According to DFT-r2SCAN, an O atom (bonded to 3 In and 1 Ga; 2.97 Å from the defect) at an O vacancy (charge +2; the missing O was bonded to 2 In and 1 Ga; nearest metals Ga at 2.0 Å, In at 2.0 Å, In at 2.5 Å, In at 3.4 Å and In at 3.4 Å) in a-In-Ga-O (cation ratio In:Ga = 2:1) (remark: not checked against measurements; a learned potential made the glass; without the cell's charged background, about 0.2 eV higher per unit of positive charge; with the core hole its sign may differ) has an initial-state chemical shift of the O 1s binding energy from its mean in the defect-free film of 0.04 eV and an O 1s binding energy shift in the initial-state approximation, relative to the same atom without the defect of 0.08 eV. According to DFT-r2SCAN, an O atom (bonded to 1 In, 1 Ga and 2 Zn; 2.99 Å from the defect) at an O vacancy with one H 3.0 Å away (charge -1; as H on metal; the missing O was bonded to 2 Ga and 1 Zn; the metals nearest to the vacant site are Zn at 1.8 Å, In at 2.0 Å, In at 2.5 Å, Ga at 3.3 Å and Ga at 3.5 Å) in amorphous mixed oxide of indium, gallium and zinc in the atomic proportions 2:3:1 (remark: not checked against measurements; a learned potential made the glass; metals trap two of the electrons, and in HSE06 such forms are almost never as stable as charge +1; includes a lasting rearrangement of the glass; without the cell's charged background, about 0.2 eV higher per unit of positive charge; with the core hole its sign may differ) has an initial-state chemical shift of the O 1s binding energy from its mean in the defect-free film of 0.17 eV and an O 1s binding energy shift in the initial-state approximation, relative to the same atom without the defect of 0.18 eV. At the DFT-r2SCAN level, an O atom (bonded to 3 In; 3.39 Å from the defect) at an O vacancy holding one H (charge +1; as H on metal; the missing O was bonded to 2 Ga; nearest metals Ga at 1.8 Å, Ga at 2.0 Å, Ga at 2.7 Å, In at 3.3 Å and In at 3.6 Å) in a-In-Ga-O (cation ratio In:Ga = 1:2) (remark: not checked against measurements; a learned potential made the glass; without the cell's charged background, about 0.2 eV higher per unit of positive charge; with the core hole its sign may differ) shows an initial-state chemical shift of the O 1s binding energy from its mean in the defect-free film of -0.36 eV and an O 1s binding energy shift in the initial-state approximation, relative to the same atom without the defect of 0.07 eV. At the DFT-r2SCAN level, an O atom (bonded to 2 Ga and 1 Zn; 3.68 Å from the defect) at interstitial H (charge -1; as a hydroxyl; nearest metals Ga at 2.3 Å, Ga at 2.4 Å, Ga at 2.6 Å, Zn at 2.7 Å and Ga at 3.1 Å) in a-Ga-Zn-O (cation ratio Ga:Zn = 5:1) (remark: not checked against measurements; a learned potential made the glass; metals trap two of the electrons; without the cell's charged background, about 0.2 eV higher per unit of positive charge; with the core hole its sign may differ) shows an initial-state chemical shift of the O 1s binding energy from its mean in the defect-free film of 0.22 eV and an O 1s binding energy shift in the initial-state approximation, relative to the same atom without the defect of 0.08 eV. At the DFT-r2SCAN level, an O atom (bonded to 3 Ga; 3.78 Å from the defect) at interstitial H (charge +1; as a hydroxyl; nearest metals Ga at 2.4 Å, Zn at 2.5 Å, Ga at 2.6 Å, Ga at 3.0 Å and Ga at 3.1 Å) in a-Ga-Zn-O (cation ratio Ga:Zn = 2:1) (remark: not checked against measurements; a learned potential made the glass; without the cell's charged background, about 0.2 eV higher per unit of positive charge; with the core hole its sign may differ) shows an initial-state chemical shift of the O 1s binding energy from its mean in the defect-free film of -0.15 eV and an O 1s binding energy shift in the initial-state approximation, relative to the same atom without the defect of 0.19 eV. At the DFT-r2SCAN level, an O atom (bonded to 4 In; 3.50 Å from the defect) at an O vacancy (charge +2; the missing O was bonded to 3 In and 1 Zn; nearest metals In at 2.0 Å, Zn at 2.2 Å, In at 2.2 Å, In at 2.9 Å and Zn at 3.1 Å) in amorphous mixed oxide of indium, gallium and zinc in the atomic proportions 10:1:1 (remark: not checked against measurements; a learned potential made the glass; includes a lasting rearrangement of the glass; without the cell's charged background, about 0.2 eV higher per unit of positive charge; with the core hole its sign may differ) shows an initial-state chemical shift of the O 1s binding energy from its mean in the defect-free film of 0.30 eV and an O 1s binding energy shift in the initial-state approximation, relative to the same atom without the defect of 0.10 eV. According to DFT-r2SCAN, an O atom (bonded to 1 Ga and 3 Zn; 3.32 Å from the defect) at an O vacancy (charge 0; the missing O was bonded to 1 Ga and 2 Zn; nearest metals Zn at 1.4 Å, Ga at 1.7 Å, Zn at 1.9 Å, Ga at 3.1 Å and Ga at 3.4 Å) in amorphous Ga-Zn oxide (Ga:Zn = 1:1) (remark: not checked against measurements; a learned potential made the glass; with the core hole its sign may differ) has an initial-state chemical shift of the O 1s binding energy from its mean in the defect-free film of 0.02 eV and an O 1s binding energy shift in the initial-state approximation, relative to the same atom without the defect of 0.21 eV. At the DFT-r2SCAN level, an O atom (bonded to 1 In and 2 Ga; 3.04 Å from the defect) at an O vacancy holding two H (charge +2; as one H on metal and a hydroxyl; the missing O was bonded to 2 Ga and 1 Zn; nearest metals Ga at 1.6 Å, Zn at 2.7 Å, Ga at 2.8 Å, Ga at 2.8 Å and Ga at 3.1 Å) in amorphous mixed oxide of indium, gallium and zinc in the atomic proportions 1:2:1 (remark: not checked against measurements; a learned potential made the glass; without the cell's charged background, about 0.2 eV higher per unit of positive charge; with the core hole its sign may differ) shows an initial-state chemical shift of the O 1s binding energy from its mean in the defect-free film of 0.85 eV and an O 1s binding energy shift in the initial-state approximation, relative to the same atom without the defect of 0.65 eV. At the DFT-r2SCAN level, an O atom (bonded to 3 Ga; 3.02 Å from the defect) at an O vacancy holding two H (charge 0; as two H on metals; the missing O was bonded to 1 In, 1 Ga and 1 Zn; nearest metals Zn at 2.1 Å, Ga at 2.2 Å, In at 2.6 Å, Ga at 2.8 Å and Zn at 3.1 Å) in amorphous In-Ga-Zn oxide (In:Ga:Zn = 1:4:1) (remark: not checked against measurements; a learned potential made the glass; with the core hole its sign may differ) shows an initial-state chemical shift of the O 1s binding energy from its mean in the defect-free film of 0.04 eV and an O 1s binding energy shift in the initial-state approximation, relative to the same atom without the defect of 0.17 eV. At the DFT-r2SCAN level, an O atom (bonded to 3 Ga; 2.74 Å from the defect) at interstitial H (charge -1; as a hydroxyl; nearest metals Ga at 2.4 Å, Ga at 2.6 Å, Ga at 3.0 Å, Ga at 3.4 Å and Ga at 3.4 Å) in amorphous Ga2O3 (remark: not checked against measurements; a learned potential made the glass; metals trap two of the electrons; includes a lasting rearrangement of the glass; without the cell's charged background, about 0.2 eV higher per unit of positive charge; with the core hole its sign may differ) shows an initial-state chemical shift of the O 1s binding energy from its mean in the defect-free film of 0.11 eV and an O 1s binding energy shift in the initial-state approximation, relative to the same atom without the defect of -0.07 eV. At the DFT-r2SCAN level, an O atom (bonded to 1 In, 1 Ga and 2 Zn; 3.05 Å from the defect) at an O vacancy (charge +2; the missing O was bonded to 2 In, 1 Ga and 1 Zn; nearest metals In at 2.3 Å, Zn at 2.5 Å, Ga at 2.8 Å, In at 2.8 Å and Ga at 3.0 Å) in amorphous In-Ga-Zn oxide (In:Ga:Zn = 1:1:2) (remark: not checked against measurements; a learned potential made the glass; without the cell's charged background, about 0.2 eV higher per unit of positive charge; with the core hole its sign may differ) shows an initial-state chemical shift of the O 1s binding energy from its mean in the defect-free film of 0.29 eV and an O 1s binding energy shift in the initial-state approximation, relative to the same atom without the defect of -0.03 eV. At the DFT-r2SCAN level, an O atom (bonded to 3 In and 1 Ga; 3.13 Å from the defect) at an O vacancy holding two H (charge +2; as one H on metal and a hydroxyl; the missing O was bonded to 1 In and 2 Ga; nearest metals Ga at 1.8 Å, Ga at 1.9 Å, In at 2.3 Å, Ga at 3.1 Å and Ga at 3.3 Å) in a-In-Ga-O (cation ratio In:Ga = 1:5) (remark: not checked against measurements; a learned potential made the glass; without the cell's charged background, about 0.2 eV higher per unit of positive charge; with the core hole its sign may differ) shows an initial-state chemical shift of the O 1s binding energy from its mean in the defect-free film of -0.01 eV and an O 1s binding energy shift in the initial-state approximation, relative to the same atom without the defect of -0.12 eV. According to DFT-r2SCAN, an O atom (bonded to 1 In, 1 Ga and 1 Zn; 2.54 Å from the defect) at interstitial H (charge -1; as H on metal; nearest metals Zn at 1.6 Å, In at 2.2 Å, Zn at 2.6 Å, Ga at 2.7 Å and Ga at 3.1 Å) in amorphous mixed oxide of indium, gallium and zinc in the atomic proportions 1:3:6 (remark: not checked against measurements; a learned potential made the glass; usually not the lowest form at this charge; includes a lasting rearrangement of the glass; without the cell's charged background, about 0.2 eV higher per unit of positive charge; with the core hole its sign may differ) has an initial-state chemical shift of the O 1s binding energy from its mean in the defect-free film of -0.15 eV and an O 1s binding energy shift in the initial-state approximation, relative to the same atom without the defect of -0.10 eV. At the DFT-r2SCAN level, an O atom (bonded to 1 In, 1 Ga and 1 Zn; to 1 In, 1 Ga and 2 Zn without the defect; 3.68 Å from the defect) at interstitial H (charge +1; as a hydroxyl; nearest metals Ga at 2.5 Å, In at 2.6 Å, Ga at 2.6 Å, In at 2.7 Å and In at 2.8 Å) in amorphous mixed oxide of indium, gallium and zinc in the atomic proportions 3:2:1 (remark: not checked against measurements; a learned potential made the glass; without the cell's charged background, about 0.2 eV higher per unit of positive charge; with the core hole its sign may differ) shows an initial-state chemical shift of the O 1s binding energy from its mean in the defect-free film of -0.18 eV and an O 1s binding energy shift in the initial-state approximation, relative to the same atom without the defect of -0.04 eV. According to DFT-r2SCAN, an O atom (bonded to 2 In and 2 Ga; 2.89 Å from the defect) at interstitial H (charge -1; as H on metal; nearest metals In at 1.8 Å, In at 2.2 Å, In at 2.8 Å, Ga at 3.6 Å and In at 3.6 Å) in amorphous mixed oxide of indium, gallium and zinc in the atomic proportions 3:1:1 (remark: not checked against measurements; a learned potential made the glass; the structure isn't a minimum in HSE06; usually not the lowest form at this charge; includes a lasting rearrangement of the glass; without the cell's charged background, about 0.2 eV higher per unit of positive charge; with the core hole its sign may differ) has an initial-state chemical shift of the O 1s binding energy from its mean in the defect-free film of 0.16 eV and an O 1s binding energy shift in the initial-state approximation, relative to the same atom without the defect of -0.18 eV. According to DFT-r2SCAN, an O atom (of a hydroxyl; neighbours Zn at 1.97 Å (which has 4 O), Zn at 2.09 Å (4 O), Zn at 2.22 Å (5 O); H at 0.993 Å; 0.99 Å from the defect) at interstitial H (charge +1; as a hydroxyl; nearest metals Zn at 2.3 Å, Zn at 2.4 Å, Zn at 2.5 Å, Zn at 2.5 Å and Zn at 2.8 Å) in a-In-Zn-O (cation ratio In:Zn = 1:5) (remark: not checked against measurements; a learned potential made the glass; without the cell's charged background, about 0.2 eV higher per unit of positive charge; with the core hole its sign may differ) has an initial-state chemical shift of the O 1s binding energy from its mean in the defect-free film of 0.84 eV and an O 1s binding energy shift in the initial-state approximation, relative to the same atom without the defect of 0.84 eV. According to DFT-r2SCAN, an O atom (bonded to 4 In; 3.55 Å from the defect) at interstitial H (charge -1; as a hydroxyl; nearest metals Zn at 2.4 Å, In at 2.6 Å, In at 2.7 Å, Zn at 2.8 Å and In at 2.9 Å) in a-In-Zn-O (cation ratio In:Zn = 2:1) (remark: not checked against measurements; a learned potential made the glass; it may ionize in a larger cell; metals trap two of the electrons, and in HSE06 such forms are almost never as stable as charge +1; includes a lasting rearrangement of the glass; without the cell's charged background, about 0.2 eV higher per unit of positive charge; with the core hole its sign may differ) has an initial-state chemical shift of the O 1s binding energy from its mean in the defect-free film of 0.19 eV and an O 1s binding energy shift in the initial-state approximation, relative to the same atom without the defect of 0.58 eV. According to DFT-r2SCAN, an O atom (bonded to 3 Zn; to 4 Zn without the defect; 1.66 Å from the defect) at interstitial H (charge -1; as a hydroxyl; nearest metals Zn at 2.3 Å, Zn at 2.3 Å, Zn at 2.5 Å, Zn at 2.6 Å and Zn at 2.8 Å) in amorphous mixed oxide of indium, gallium and zinc in the atomic proportions 2:1:3 (remark: not checked against measurements; a learned potential made the glass; metals trap two of the electrons, and in HSE06 such forms are almost never as stable as charge +1; includes a lasting rearrangement of the glass; without the cell's charged background, about 0.2 eV higher per unit of positive charge; with the core hole its sign may differ) has an initial-state chemical shift of the O 1s binding energy from its mean in the defect-free film of -0.49 eV and an O 1s binding energy shift in the initial-state approximation, relative to the same atom without the defect of -0.53 eV. At the DFT-r2SCAN level, an O atom (neighbours In at 2.16 Å (which has 5 O), In at 2.17 Å (5 O), In at 2.21 Å (5 O), In at 2.22 Å (6 O)) in In2O3 (amorphous) (non-defective cell, melt-quench realization 6) (remark: not checked against measurements; a learned potential made the glass) shows an initial-state chemical shift of the O 1s binding energy from its mean in the defect-free film of 0.74 eV. According to DFT-r2SCAN, an O atom (bonded to 1 Ga and 3 Zn; 2.76 Å from the defect) at interstitial H (charge -1; as a hydroxyl; nearest metals Zn at 2.3 Å, Zn at 2.3 Å, Zn at 2.4 Å, Zn at 2.6 Å and Zn at 2.9 Å) in a-Ga-Zn-O (cation ratio Ga:Zn = 1:5) (remark: not checked against measurements; a learned potential made the glass; it may ionize in a larger cell; metals trap two of the electrons, and in HSE06 such forms are almost never as stable as charge +1; includes a lasting rearrangement of the glass; without the cell's charged background, about 0.2 eV higher per unit of positive charge; with the core hole its sign may differ) has an initial-state chemical shift of the O 1s binding energy from its mean in the defect-free film of -0.16 eV and an O 1s binding energy shift in the initial-state approximation, relative to the same atom without the defect of -0.03 eV.